Calculated properties

Task: estimate the r²SCAN, from the elastic constants result for rhombohedral YZrN2 (yttrium zirconium nitride) [R-3m, rhombohedral].
Answer: vL (polycrystal) 8.04 km/s, polycrystalline transverse sound velocity 4.88 km/s and ΘD (elastic) 679 K

Q: What does r²SCAN, from the elastic constants give for Mg8Sc15AlO32 [R-3m]?
A: The vL (polycrystal) is 8.68 km/s, the polycrystalline transverse sound velocity is 4.79 km/s and the ΘD (elastic) is 695 K.

Q: What does r²SCAN, from the elastic constants give for monoclinic Cu8MnAl7O16 (copper manganese aluminum oxide) [C2/m, monoclinic]?
A: The vL (polycrystal) is 7.48 km/s, the polycrystalline transverse sound velocity is 3.92 km/s and the ΘD (elastic) is 585 K.

Q: What does r²SCAN, from the elastic constants give for orthorhombic HfAs2 (hafnium arsenide) [Pnma, orthorhombic]?
A: The vL (polycrystal) is 4.89 km/s, the polycrystalline transverse sound velocity is 2.89 km/s and the ΘD (elastic) is 358 K.

Task: estimate the r²SCAN+rVV10, from the elastic constants result for orthorhombic Cd2ZnTe2Se [Cmc21, orthorhombic].
Answer: vL (polycrystal) 3.53 km/s, polycrystalline transverse sound velocity 1.71 km/s and ΘD (elastic) 183 K

Q: What does r²SCAN, from the elastic constants give for orthorhombic Na2AgSb (sodium silver antimonide) [Cmcm, orthorhombic]?
A: The vL (polycrystal) is 3.37 km/s, the polycrystalline transverse sound velocity is 1.97 km/s and the ΘD (elastic) is 214 K.

Task: estimate the r²SCAN+rVV10, from the elastic constants result for tetragonal LiGe (lithium germanide) [I41/a, tetragonal].
Answer: vL (polycrystal) 4.63 km/s, polycrystalline transverse sound velocity 2.70 km/s and ΘD (elastic) 345 K

Q: What does r²SCAN, from the elastic constants give for zircon-type ScVO4 [I41/amd]?
A: The vL (polycrystal) is 7.76 km/s, the polycrystalline transverse sound velocity is 3.54 km/s and the ΘD (elastic) is 507 K.